DFT results

[DFT (PBEsol)] hexagonal VS (space group P-6m2): resistivity from phonons at 300 K (in the basal plane) = 17.36 μΩ cm, resistivity from phonons at 300 K (along c) = 9.581 μΩ cm, electron-phonon coupling constant λ = 0.270, electrons' mean free path at 300 K = 6.823 nm
[DFT (r2SCAN)] hexagonal CuAu5 (space group P-62m): resistivity from phonons at 300 K (in the basal plane) = 4.316 μΩ cm, resistivity from phonons at 300 K (along c) = 4.928 μΩ cm, electron-phonon coupling constant λ = 0.270, electrons' mean free path at 300 K = 20.73 nm
[DFT (r2SCAN)] AuZn3 (space group P63/mmc), on the lattice of PdZn3: resistivity from phonons at 300 K (in the basal plane) = 4.749 μΩ cm, resistivity from phonons at 300 K (along c) = 4.713 μΩ cm, electron-phonon coupling constant λ = 0.297, electrons' mean free path at 300 K = 20.01 nm
[DFT (PBEsol)] rhombohedral ZnBa (space group R-3m): resistivity from phonons at 300 K (in the basal plane) = 32.42 μΩ cm, resistivity from phonons at 300 K (along c) = 93.41 μΩ cm, electron-phonon coupling constant λ = 0.258, electrons' mean free path at 300 K = 8.219 nm
[DFT (r2SCAN)] Ti2NiAg (space group P4/mmm): resistivity from phonons at 300 K (in the basal plane) = 29.21 μΩ cm, resistivity from phonons at 300 K (along c) = 39.95 μΩ cm, electron-phonon coupling constant λ = 0.769, electrons' mean free path at 300 K = 2.507 nm
[DFT (PBEsol)] hexagonal Al3NiTa2 (space group P6_3/mmc), at 5 GPa: resistivity from phonons at 300 K (in the basal plane) = 28.98 μΩ cm, resistivity from phonons at 300 K (along c) = 7.754 μΩ cm, electron-phonon coupling constant λ = 0.123, electrons' mean free path at 300 K = 16.32 nm
[DFT (r2SCAN)] trigonal V6N2O (space group P-31m): resistivity from phonons at 300 K (in the basal plane) = 35.14 μΩ cm, resistivity from phonons at 300 K (along c) = 25.31 μΩ cm, electron-phonon coupling constant λ = 0.635, electrons' mean free path at 300 K = 2.888 nm
[DFT (PBEsol)] rhombohedral Sc3C (space group R-3c), lattice parameters set to Sc3O values (remark: doubtful): resistivity from phonons at 300 K (in the basal plane) = 133.9 μΩ cm, resistivity from phonons at 300 K (along c) = 120.0 μΩ cm, electron-phonon coupling constant λ = 0.530, electrons' mean free path at 300 K = 1.511 nm